Compound & Space group & Method & Mean separation ⟨d⟩ between aluminum and its 4 closest neighbors [Å] \\
\hline
orthorhombic Al$_2$BP$_3$ & Imm2 & GGA-PBEsol & 2.348 \\